Calculations on bis(cyclopentadienyl)ruthenium adsorbed on a full inhibitor layer of acetylacetone (enol) (bound by Hacac → C5H7O2* + ½ H2; 2.5 per nm²), less one molecule per cell, on clean Ru(0001) (cell footprint 1.57 nm²) with r2SCAN+rVV10 yield a nearest-neighbor distance from the molecule's H to surface Ru of 2.36 angstrom, a Ru height of the precursor above the pristine layer's top heavy atom of 2.1 angstrom and a q_Bader of the adsorbed molecule of 0.02 e.